Calculated properties

When MgHg2Te3 (Cc) is calculated with HISS, the effective mass of electrons is 0.10 m₀.
We ran r2SCAN meta-GGA on BeCu2I4 (I-42m) and found that its effective mass of electrons is 0.26 m₀.
We ran rVV10 on Ge4SeTe2S (Cm) and found that its effective mass of electrons is 0.34 m₀.
When KRbReBr6 (F-43m) is calculated with GGA-PBEsol (remark: not the ground state; doubtful), the effective mass of electrons is 1.10 m₀.
When CuCo2As2O8 (P-1) is calculated with HISS (remark: doubtful), the effective mass of electrons is 4.36 m₀.
When RbSnInCl6 (P312) is calculated with GGA-PBEsol, the effective mass of electrons is 1.13 m₀.
When Mg2Ge3O8 (C2/m) is calculated with HSE12s, the effective mass of electrons is 0.35 m₀.
We ran HSE06 hybrid DFT on Li4SrAs2 (R-3m) and found that its effective mass of electrons is 0.38 m₀.
We ran mBEEF on BaPbAl4S8 (P422) and found that its effective mass of electrons is 1.72 m₀.
We ran GGA-PBEsol on Sr3CaZr4O12 (Pm) and found that its effective mass of electrons is 0.71 m₀.
When an isolated sheet of Ta2WMoO11 (R3m) (thickness 1 layer) is calculated with rVV10, the effective mass of electrons is 0.65 m₀.
When an isolated sheet of MnPd2O6 (P-31m) (thickness 1 layer) is calculated with HSE06 hybrid DFT, the effective mass of electrons is 1.05 m₀.
We ran rVV10 on Ca4H2F2BrCl3 (Fmm2) and found that its effective mass of electrons is 0.61 m₀.
We ran r2SCAN meta-GGA on CuAlTe2 (Fdd2) and found that its effective mass of electrons is 0.14 m₀.
When Li4Ba2As3P (Amm2) is calculated with r2SCAN meta-GGA, the effective mass of electrons is 0.41 m₀.
When Cd4ZnS5 (Imm2) is calculated with SG4, the effective mass of electrons is 0.12 m₀.